First-principles data

r²SCAN gives ScZrFe2 in Fm-3m a nearest-neighbour bond length d(Sc–Fe) of 2.77 Å and a nearest-neighbour bond length d(Zr–Fe) of 2.77 Å.
r²SCAN gives SrAgAu₂Ga in I-4m2, tetragonal a stiffness coefficient c11 of 81.8 GPa, a stiffness coefficient c12 of 61.0 GPa, a stiffness coefficient c13 of 69.8 GPa, a stiffness coefficient c33 of 110 GPa, a stiffness coefficient c44 of 7.0 GPa and a stiffness coefficient c66 of 15.8 GPa.
r2SCAN+rVV10 predicts that Cs2Mn3Se4 in Ibam has a splitting between the top valence band and the next same-spin band of 0.01 eV.
r²SCAN predicts that Cs2TiO(P2O7) in P212121 has an energy above the hull (EAH) of 5 meV per atom, a cohesion energy of 5.41 eV/atom and a ρ of 3.58 g/cm3.
r2SCAN+U predicts that CsLiUBr₆ in P-31c, trigonal has a total magnetic moment per atom of 0.22 μB per atom.
r²SCAN predicts that Y₃ZnN in Cmcm, orthorhombic has a d ln M/d ln V of 0.14 and a B of 79.9 GPa.
r²SCAN gives Cr2FeIr9 in P4/mmm a μ0M of 0.41 T and a P(EF) of 48 %.
r2SCAN+rVV10 gives Ta₂NiTe₆ in C2/m, monoclinic a reflectivity (450 nm) of 37 %, a reflectivity (550 nm) of 38 %, a reflectivity (633 nm) of 42 % and a reflectivity (650 nm) of 42 %.
r²SCAN gives In7Sn3Bi2 in P2/m a mean atoms-in-molecules (AIM) basin volume for In of 26.9 Å³, a mean atoms-in-molecules (AIM) basin volume for Sn of 28.4 Å³ and a mean atoms-in-molecules (AIM) basin volume for Bi of 32.5 Å³.
r²SCAN predicts that La₂PtCuSn₄ in Amm2, orthorhombic has a N_5d(EF) of La in states/(eV·La atom) of 0.45, a N_4f(EF) of La in states/(eV·La atom) of 0.086, a N_5d(EF) of Pt in states/(eV·Pt atom) of 0.17, a N_3d(EF) of Cu in states/(eV·Cu atom) of 0.076, a N_5s(EF) of Sn in states/(eV·Sn atom) of 0.034 and a N_5p(EF) of Sn in states/(eV·Sn atom) of 0.20.
r²SCAN predicts that Nd₂NiB₁₀ in Pbam, orthorhombic has an average interband contribution to Im(ε) in the 800–2500 nm range of 20.
r2SCAN+rVV10 predicts that Na₃La₂AcSe₆ in C2/m, monoclinic has an energy separation ΔE to the next valence band of 0.04 eV.